First-principles data

Q: What does r2SCAN+rVV10 give for AlSiO3 (P-31m)?
A: The rigidity modulus is 97 GPa and the Young's modulus E is 243 GPa.

Task: estimate the Boltzmann equation in r2SCAN, with Sc's mass set to 114.8 result for Sc2Si2O7 (P21/c) (temperature: 300, grain: 20, mass of: Sc, mass: 114.8).
Answer: κ_l,avg (300 K, BTE, r2SCAN, mass of one element modified) 7.07 W/m·K, maximum directional κ_L at 300 K from the r2SCAN phonon Boltzmann transport equation with one element's mass modified 8.32 W/m·K, lowest directional κ_L at 300 K (r2SCAN, phonon BTE, mass of one element altered) 6.38 W/m·K, lattice thermal conductivity anisotropy κ_max/κ_min at 300 K with one element's mass changed (BTE, r2SCAN) 1.30, κ_lat (avg., isotopically pure, 300 K, r2SCAN-BTE, mass of one element modified) 7.08 W/m·K and r²SCAN BTE mode-averaged phonon linewidth normalized by frequency at 300 K with mass substitution on one element 1.71 %

Q: What does Boltzmann equation in r2SCAN give for ZrTi3In2N2 (P3m1)?
A: The fraction of the phonon thermal conductivity carried by interband tunneling at 300 K (r2SCAN BTE) is 0.36 % and the mean relative phonon linewidth at 300 K (r2SCAN) is 0.7 %.

Q: What does Boltzmann equation in r2SCAN+U give for CoFeO(PO4) (Pnma)?
A: The coherence fraction κ_C/κ_L at 300 K (r2SCAN+U, BTE) is 13.93 % and the mean fractional linewidth ⟨Γ/ω⟩ at T = 300 K from the r2SCAN+U phonon Boltzmann equation is 2.42 %.

Q: What does r²SCAN give for TmPt7Sb2 (I4/mmm)?
A: The formation energy is -0.68 eV/atom.

Q: What does r²SCAN give for CuCdAlTe3 (C2221) (temperature: 300)?
A: The κ_L along c at 300 K (r2SCAN-BTE) is 4.94 W/m·K.

Q: What does r2SCAN+U with independent particles and HSE06's gap give for spinel MnFe2O4 (gap: HSE06, wavelength: 589, thickness: 30)?
A: The spread of the absorption onset energy E_onset between polarisations is 0.00 eV, the optical absorption coefficient α at 589 nm is 0.51 per μm, the theoretical maximum solar cell efficiency for a film 30 nm thick is 5.1 % and the high-frequency dielectric constant ε_∞ in the independent-particle approximation is 5.34.

Q: What does GGA-PBEsol give for Sc2N (R-3m)?
A: The V/N is 15.6 Å3/atom.

Task: estimate the r2SCAN+rVV10 result for Ag2HgI4 (P-42m).
Answer: net magnetization 0.00 μB/atom

Task: estimate the HSE result for ZnTiN2 (Pna21).
Answer: largest principal value of the lattice thermal conductivity tensor at 300 K (HSE06, phonon BTE) 25.31 W/m·K

Q: What does rev-vdW-DF2 give for WCl4 (C2/m)?
A: The V/N is 23.1 Å3/atom.

Task: estimate the r²SCAN result for CsCl-type RhIn (Pm-3m).
Answer: net magnetization 0.00 μB/atom

Task: estimate the r²SCAN result for CaNi4O6 (Cmcm).
Answer: rigidity modulus 77 GPa and Young's modulus E 203 GPa

Q: What does r²SCAN give for TiW3P4 (Pm)?
A: The V/N is 14.8 Å3/atom.

Q: What does r²SCAN give for CrSb2S4Br (C2/m)?
A: The theoretical density is 4.36 g/cm^3, the energy relative to competing phases is 29 meV per atom and the cohesive energy is 3.31 eV/atom.

Task: estimate the r²SCAN result for BaMn2As2 (I4/mmm).
Answer: net magnetization 0.00 μB/atom

Q: What does r2SCAN+D4 give for the (0001) surface of HgP4 (P-3m1)?
A: The surface energy γ is 0.13 J/m².

Task: estimate the Boltzmann equation in r2SCAN result for orthorhombic MgGeN2 (Pna21).
Answer: fraction of the phonon thermal conductivity carried by interband tunneling at 300 K (r2SCAN BTE) 0.00 %, ratio of κ_L in the most conductive direction to that in the least conductive at 300 K (Boltzmann transport, r²SCAN) 1.08, worst-direction phonon thermal conductivity k_ph at 300 K (Boltzmann transport, r2SCAN) 62.58 W/m·K, average phonon broadening relative to mode frequency at 300 K from the BTE with the r2SCAN functional 0.40 % and κ_l,avg (300 K, phonon BTE, r2SCAN) 65.40 W/m·K

Task: estimate the r²SCAN result for Sr3Bi2V3O14 (P-1).
Answer: incompressibility 63 GPa

Task: estimate the HSE result for Bi3SiS6 (Cmc21).
Answer: calculated band gap 0.00 eV

Q: What does r²SCAN give for the (001) surface of Cu4TiTe4 (I-42m)?
A: The surface energy γ is 0.47 J/m².

Task: estimate the r2SCAN+rVV10 result for Cd3CrO6 (P-1).
Answer: calculated band gap 1.86 eV

Q: What does Eliashberg theory (on r2SCAN's linear response, with PBEsol's spin-orbit correction) give for Sr2Au3As (Imm2) (spin-orbit: if heavy)?
A: The r2SCAN superconducting transition temperature from isotropic Eliashberg theory including any spin-orbit correction is 0.0 K, the superconducting transition temperature from anisotropic Eliashberg theory in r2SCAN, including any correction for spin-orbit coupling is 0.0 K, the λ_e-ph is 0.21, the electron-phonon-coupling-weighted log-average phonon energy is 9.5 meV, the Sommerfeld coefficient γ (r2SCAN, SOC-corrected where applicable) is 3.57 mJ/(mol K²) and the λ_ep⟨(ħω)²⟩ in r²SCAN, including any correction for spin–orbit coupling is 31 meV².

Q: What does HSE give for Sm2CoMnO6 (P21/c)?
A: The phonon mean free path at 50% cumulative lattice thermal conductivity at 300 K (BTE, HSE06) is 59.8 nm and the proportion of heat-carrying phonon scattering due to 4-phonon interactions at 300 K (Peierls-Boltzmann equation, HSE06 hybrid functional) is 5.6 %.

Q: What does r²SCAN give for SrAlGeF (P4/nmm)?
A: The rigidity modulus is 35 GPa and the Young's modulus E is 87 GPa.

Q: What does Boltzmann equation in r2SCAN+rVV10 give for chalcopyrite CdSnAs2?
A: The fraction of the phonon thermal conductivity carried by interband tunneling at 300 K (r2SCAN BTE) is 1.61 % and the average phonon broadening relative to mode frequency at 300 K from the BTE with the r2SCAN functional is 1.27 %.

Task: estimate the HSE result for K4Pd(PO4)2 (P-1).
Answer: calculated band gap 4.05 eV

Task: estimate the r²SCAN result for a PtTe5(100) slab (P2/m).
Answer: vacuum work function 4.96 eV

Task: estimate the strained cells' stresses (r2SCAN) result for Na6WP4 (P63mc).
Answer: longitudinal modulus C_L as entered in AMSET 54 GPa

Task: estimate the r2SCAN+rVV10, without spin-orbit coupling, averaged at 300 K, over all directions result for ordered CdTe0.8Se0.2 (P3m1).
Answer: average effective mass of holes 0.94 m_0

Task: estimate the r2SCAN+rVV10 result for PbSc2Te4 (Pnma).
Answer: theoretical density 6.28 g/cm^3, energy relative to competing phases 22 meV per atom and cohesive energy 4.20 eV/atom

Task: estimate the r2SCAN+DMFT at 600 K, paramagnetic, with an assumed rate for phonons result for NiOsO4 (Cmmm).
Answer: DMFT resistivity at 600 K 393 uOhm cm and thermopower at 600 K from DMFT 11.3 μV/K